First-principles data

- hydroxylated m-ZrO2(-111) at a bridging OH coverage of 4.5 nm⁻², Hf atom (in C9H24HfN3; bonded to 3 N, and to 2 O of the surface) of the adsorbed product of the step O-H* + Hf(NEtMe)4 → O-Hf(NEtMe)3* + HNEtMe, adsorption density 0.75 nm⁻²: r2SCAN ΔSCF on r2SCAN+rVV10 geometries (remark: not checked against measurements; the product may have lower forms; less sure for a transition metal in a compound) core-level Hf 4f7/2 binding-energy shift (relative to Hf bonded to 4 N in gaseous Hf(NEtMe)4) -0.04 eV, initial-state part of the Hf 4f7/2 shift (relative to Hf bonded to 4 N in gaseous Hf(NEtMe)4) 0.81 eV, final-state (screening) part of the Hf 4f7/2 shift (relative to Hf bonded to 4 N in gaseous Hf(NEtMe)4) -0.85 eV
- bare, unpassivated (001) surface of the monoclinic polymorph of HfO2, surface Hf atom (bonded to 4 O, and to Br of the adsorbate; 0.8 Å below the adsorbate-free surface's top heavy atom) beside reacted HBr (split into Br (on Hf) and H (on O)), adsorption density 0.95 nm⁻²: PBEsol ΔSCF on r2SCAN+rVV10 geometries (remark: its lab check passed, but had no case like this; the surface is metastable, as it has a lower form; other products may be lower; less sure for a transition metal in a compound) core-level Hf 4f7/2 binding-energy shift (relative to the substrate's own line) -0.04 eV
- Ru(0001), with a quarter layer of O in hcp hollows (2×2), Hf atom (in C11H13Hf; bonded to 11 C, and to O of the surface) of reacted HfCp2Me2 (split into C11H13Hf (on O) and CH3 (on Ru)), coverage 0.99 per nm²: RPBE ΔSCF on r2SCAN+rVV10 geometries (remark: not checked against measurements; other products may be lower; less sure for a transition metal in a compound) core-level Hf 4f7/2 binding-energy shift (relative to Hf bonded to 12 C in gaseous HfCp2Me2, after adding the adsorbate-free surface's work function) -0.22 eV
- uncovered (110) face of molybdenum, Hf atom (bonded to 4 I, and to 4 Mo of the surface) of intact adsorbed HfI4, adsorption density 0.89 nm⁻²: RPBE ΔSCF on r2SCAN+rVV10 geometries (remark: not checked against measurements; partly dissociated, with a bond stretched by over 18%; less sure for a transition metal in a compound) core-level Hf 4f7/2 binding-energy shift (relative to Hf bonded to 4 I in gaseous HfI4, after adding the adsorbate-free surface's work function) -3.43 eV
- bare TiN(100), Hf atom (in C6H18HfN3; bonded to 3 N, and to N of the surface) of the adsorbed product of the step Hf(NMe2)4 → Hf(NMe2)3* + NMe2*, coverage 0.86 per nm²: RPBE ΔSCF on r2SCAN+rVV10 geometries (remark: not checked against measurements; the program warned about the relaxation's electronic state; the product may have lower forms; less sure for a transition metal in a compound) core-level Hf 4f7/2 binding-energy shift (relative to Hf bonded to 4 N in gaseous Hf(NMe2)4, after adding the adsorbate-free surface's work function) -1.99 eV
- bare Ir(111), Hf atom (bonded to 3 N and 5 C) of intact adsorbed HfCp(NMe2)3, coverage 0.98 per nm²: RPBE ΔSCF on r2SCAN+rVV10 geometries (remark: not checked against measurements; less sure for a transition metal in a compound) core-level Hf 4f7/2 binding-energy shift (relative to Hf bonded to 3 N and 5 C in gaseous HfCp(NMe2)3, after adding the adsorbate-free surface's work function) 0.95 eV
- OH/4H-SiC(0001) (1 OH on every top-layer Si), Hf atom (bonded to 4 F, and to 3 O of the surface) of intact adsorbed HfF4, adsorption density 1.02 nm⁻²: PBEsol ΔSCF on r2SCAN+rVV10 geometries (remark: not checked against measurements; an idealized termination; less sure for a transition metal in a compound) core-level Hf 4f7/2 binding-energy shift (relative to Hf bonded to 4 F in gaseous HfF4) -3.23 eV
- amorphous SiO2 with 4.1 Si-CH3 per nm², Hf atom (bonded to 4 I, and to 2 O of the surface) of intact adsorbed HfI4, coverage 0.69 per nm²: HSE06 ΔSCF on r2SCAN+rVV10 geometries (remark: not checked against measurements; one small patch, and a learned potential made the glass; at best metastable, as a reacted form is lower; less sure for a transition metal in a compound) core-level Hf 4f7/2 binding-energy shift (relative to Hf bonded to 4 I in gaseous HfI4) -1.48 eV